First-principles data

* Ba2O3 [I4_1/amd]: r2SCAN density 5.77 g/cm³, energy above competing phases 11 meV/atom, cohesive energy 4.86 eV/atom
* Nb6BaK5O18 [P4/mmm]: r2SCAN+DMFT at 600 K, paramagnetic mass enhancement by DMFT 1.08, electronic heat capacity coefficient γ by DMFT, per formula unit 13.6 mJ/(mol K²), largest instantaneous local moment along one axis by DMFT 1.38 μB, paramagnet's largest lasting local moment along one axis by DMFT 0.09 μB, paramagnet's gap by DMFT 0.0 eV
* NaFe3Pd2O9 [R-3c]: r2SCAN+U density 5.52 g/cm³, energy above competing phases 55 meV/atom
* Cd3Pr [Fm-3m], (311)-oriented surface: PBEsol work function 3.53 eV